DFT results

Task: estimate the PBEsol result for CsNaMnH6 (space group F-43m).
Answer: electron effective mass m* 2.69 m0

Q: What does HSE06 give for Ta2WAl (space group P4/mmm)?
A: The DOS near EF (about ±0.2 eV) is 0.356 states/eV per atom and the Fermi velocity averaged over the Fermi surface is 4.756 10⁵ m/s.